First-principles data

r2SCAN predicts that tetragonal Ag4IrSc5 (P4/mmm) has an abs. cross section per particle volume (small sphere in water, 400–700 nm) of 26 μm²/μm³ and an abs. cross section per particle volume (small sphere in water, 700–1350 nm) of 9.7 μm²/μm³.
HSE06 predicts that orthorhombic Bi3O7Ti (C2221) has an effective mass of holes m_h along the highest-mass direction of 1.4 m0, a hole DOS mass m_dh of 0.42 m0 and an effective density of states in the valence band at room temperature of 6.9e+18 per cm³.
r2SCAN+U gives tetragonal Ca8CoO28Si8Zn3 (P-4) a Zn 3d electron count per atom (filled states) of 9.9, a VBM-referenced center of mass of the occupied Zn 3d partial DOS of -4.54 eV, a Co 3d electron count per atom (filled states) of 7.2, a VBM-referenced center of mass of the occupied Co 3d partial DOS of -2.25 eV, a Si 3p electron count per atom (filled states) of 0.9 and a VBM-referenced center of mass of the occupied Si 3p partial DOS of -5.05 eV.
r2SCAN predicts that orthorhombic AgBa3Pt (Cmmm) has an optical dielectric constant (real part, 633 nm) of -3.2 and an imaginary dielectric function ε_2(633 nm) of 6.1.
r2SCAN gives Ba2CaBi2CuF14 (C2/c) a VB1–VB2 splitting in the spin channel of the VBM of 0.00 eV and an energy spacing ΔE between the α- and β-spin valence-band tops of 0.61 eV.
HSE06 predicts that triclinic F5O7V4 (P1) has a magnitude of the largest V magnetic moment within atomic spheres of 0.66 Bohr magnetons and a magnitude of the largest O magnetic moment within atomic spheres of 0.10 Bohr magnetons.
r2SCAN gives Zr2MnZn16 (R3m) an elastic stiffness C11 of 203 GPa, an elastic stiffness C12 of 65.3 GPa, an elastic stiffness C13 of 62.2 GPa, an elastic stiffness C33 of 197 GPa, an elastic stiffness C44 of 64.5 GPa and an elastic stiffness C14 of -5.1 GPa.
r2SCAN+rVV10 predicts that monoclinic niobium trisulfide (P21/m) (remark: metallic, and in good metals electrons carry most of the heat) has a B/G of 1.73, a compressional wave velocity of 4.84 km/s, a v_t of 2.76 km/s, a mean sound velocity v_m of 3.07 km/s, a T_D of 348 K and a theoretical minimum κ_L of 0.83 W/(m·K).
r2SCAN+U gives ludwigite-type BFe2MgO5 an elastic stiffness C11 of 315 GPa, an elastic stiffness C12 of 114 GPa, an elastic stiffness C13 of 103 GPa, an elastic stiffness C22 of 355 GPa, an elastic stiffness C23 of 101 GPa and an elastic stiffness C33 of 264 GPa.
r2SCAN+rVV10 gives monoclinic F6PtTi (C2/m) a hole mass m_h at 10 degrees from [101] of 3.9 m0, a hole eff. mass (22° from c) of 23 m0 and a hole effective mass along b of 23 m0.
r2SCAN+rVV10 predicts that tetragonal AlBa3S5 (I4/mcm) has a N(E_F) of 0.74 per eV per atom.
r2SCAN+rVV10 gives Hg3MnTe4 (P-43m) a calculated minimum direct energy gap of 0.35 eV and a calculated band-gap energy (incl. SOC) of 0.17 eV.
r2SCAN predicts that Sc4NiCu2Al (R-3m) has a NN Sc–Ni separation of 2.64 Å, a NN Sc–Cu separation of 2.72 Å and a NN Sc–Al separation of 2.88 Å.
r2SCAN gives tetragonal Au4InY2Zn (P4/mmm) a 450 nm reflectance of 50 %, a 550 nm reflectance of 74 %, a 633 nm reflectance of 78 % and a 650 nm reflectance of 78 %.
r2SCAN+rVV10 shifted to the HSE06 gap predicts that Ag3CuS2 (R-3m) has a refractive index at 589 nm (E ⊥ c) of 2.52 and an index of refraction for c-polarized light (589 nm) of 2.58.
r2SCAN+rVV10 gives trigonal AcBr6CaIn (P-31c) an average volume per atom of 38 Å³ per atom.